Calculated properties

Q: What does r2SCAN+rVV10 give for Zn4MnN4F (I-4)?
A: The density is 5.61 g/cm³ and the cohesive energy is 3.60 eV/atom.

Q: What does r2SCAN+D4 give for AuTe2Br (Cmcm)?
A: The density is 7.57 g/cm³.

Q: What does r2SCAN meta-GGA give for PdUO4 (P-1) (treated as non-magnetic)?
A: The density is 7.87 g/cm³ and the cohesive energy is 5.78 eV/atom.

Task: estimate the r2SCAN meta-GGA result for Zr2Pb (I4/mmm).
Answer: density 9.16 g/cm³, energy above competing phases 23 meV/atom, cohesive energy 5.04 eV/atom and states at Fermi level 0.77 per eV per atom

Q: What does r2SCAN+U give for FeVMoO7 (Pmn2_1)?
A: The density is 2.92 g/cm³ and the energy above competing phases is 18 meV/atom.

Q: What does r2SCAN meta-GGA give for Mn3O4 (Cmcm)?
A: The density is 5.51 g/cm³, the energy above competing phases is 80 meV/atom, the cohesive energy is 5.01 eV/atom and the states at Fermi level is 0.29 per eV per atom.
Experiment gives Mn3O4 (I41/amd) a cohesive energy of 3226.6 kJ/mol (enthalpy of atomisation at 298 K). Experiment gives Mn3O4 (tetragonal, I41/amd) a density of 4.84 g/cm³ (298 K).

Task: estimate the r2SCAN meta-GGA result for polydymite (Ni3S4).
Answer: density 4.84 g/cm³, energy above competing phases -38 meV/atom, cohesive energy 4.17 eV/atom and states at Fermi level 0.41 per eV per atom
Experimentally, it has a density of 4.7 g/cm³.

Task: estimate the r2SCAN meta-GGA result for Eu2HClF2 (P-3m1).
Answer: density 6.04 g/cm³, energy above competing phases 72 meV/atom and cohesive energy 4.50 eV/atom

Task: estimate the GGA-PBE result for BaNbO2N (P3_121).
Answer: density 6.41 g/cm³, energy above competing phases -24 meV/atom and cohesive energy 6.34 eV/atom

Task: estimate the r2SCAN+D4 result for La2Rh2CdH5 (P4/mbm).
Answer: density 7.33 g/cm³, energy above competing phases 114 meV/atom and states at Fermi level 0.29 per eV per atom

Q: What does r2SCAN+rVV10 give for tetragonal TmAgTe2?
A: The density is 7.76 g/cm³ and the energy above competing phases is 2 meV/atom.
In the lab, it shows a density of 7.78 g/cm³ (tetragonal, AgGdTe2 type, X-ray).

Q: What does r2SCAN+U give for La3Co2O7 (Imm2)?
A: The density is 6.98 g/cm³, the energy above competing phases is 32 meV/atom and the states at Fermi level is 0.11 per eV per atom.

Q: What does r2SCAN meta-GGA give for NpTe2 (Immm)?
A: The density is 8.25 g/cm³, the energy above competing phases is 70 meV/atom, the cohesive energy is 4.14 eV/atom and the states at Fermi level is 0.21 per eV per atom.

Q: What does GGA-PBE give for YRhAl4 (Cmcm)?
A: The density is 4.54 g/cm³, the energy above competing phases is 73 meV/atom, the cohesive energy is 4.61 eV/atom and the states at Fermi level is 0.31 per eV per atom.

Task: estimate the r2SCAN+U result for V2SiO4 (Fddd).
Answer: density 4.23 g/cm³ and energy above competing phases 156 meV/atom

Q: What does r2SCAN+U give for FeF3 (Cmcm)?
A: The density is 3.47 g/cm³.
Experimentally, FeF3 (R-3c) has a density of 3.52 g/cm³ (293 K).

Task: estimate the GGA-PBE result for Tm2Pd4SnSb (R-3m).
Answer: density 10.81 g/cm³, energy above competing phases 34 meV/atom and states at Fermi level 0.43 per eV per atom

Task: estimate the r2SCAN meta-GGA result for KICl (I4/mmm).
Answer: density 2.95 g/cm³ and cohesive energy 2.60 eV/atom

Task: estimate the LAK result for Mg2BeP2 (P-4m2).
Answer: density 2.17 g/cm³

Q: What does r2SCAN meta-GGA give for Mn2RuRh3Ge2 (P4/nmm)?
A: The density is 10.12 g/cm³, the cohesive energy is 5.13 eV/atom and the states at Fermi level is 0.297 per eV per atom.

Task: estimate the r2SCAN meta-GGA result for TmGaO3 (P63/mmc).
Answer: density 7.96 g/cm³ and energy above competing phases 34 meV/atom

Task: estimate the GGA-PBE result for Fe2Zn (Fd-3m).
Answer: density 7.76 g/cm³, energy above competing phases 192 meV/atom, cohesive energy 3.47 eV/atom and states at Fermi level 0.92 per eV per atom

Task: estimate the GGA-PBE result for Mg2TeS (P41212).
Answer: density 2.95 g/cm³, energy above competing phases 50 meV/atom and cohesive energy 3.23 eV/atom

Q: What does GGA-PBE give for V2BO4 (Fd-3m)?
A: The density is 5.05 g/cm³, the energy above competing phases is 70 meV/atom, the cohesive energy is 6.39 eV/atom and the states at Fermi level is 0.52 per eV per atom.

Q: What does r2SCAN+U give for CaCo2O4 (P2/m) (treated as non-magnetic)?
A: The density is 4.96 g/cm³.

Q: What does r2SCAN+rVV10 give for NaCl-type CaSe?
A: The density is 3.83 g/cm³, the energy above competing phases is -394 meV/atom and the cohesive energy is 4.79 eV/atom.
As measured, it has a density of 3.82 g/cm³ and a cohesive energy of 185 kcal/mol.

Task: estimate the r2SCAN meta-GGA result for LiNiO2 (C2/c).
Answer: density 4.84 g/cm³, energy above competing phases 11 meV/atom and cohesive energy 4.52 eV/atom
In experiments on LiNiO2 (R-3m), the density is 4.78 g/cm³.

Q: What does r2SCAN meta-GGA give for ordered Sr0.75Ca0.25O (Pm-3m)?
A: The density is 4.64 g/cm³, the energy above competing phases is 37 meV/atom and the cohesive energy is 5.35 eV/atom.

Q: What does r2SCAN+U give for Mn3O2F2 (Imma)?
A: The density is 4.33 g/cm³ and the energy above competing phases is 65 meV/atom.

Task: estimate the r2SCAN meta-GGA result for Ca3Ni5Ga (Imma).
Answer: density 5.68 g/cm³, energy above competing phases 39 meV/atom, cohesive energy 3.80 eV/atom and states at Fermi level 0.57 per eV per atom

Q: What does r2SCAN meta-GGA give for Nb2FeB2H (P4/mbm)?
A: The density is 7.52 g/cm³, the energy above competing phases is 15 meV/atom, the cohesive energy is 5.93 eV/atom and the states at Fermi level is 0.27 per eV per atom.

Q: What does r2SCAN+U give for Ca4NiO5 (R-3m)?
A: The density is 3.91 g/cm³.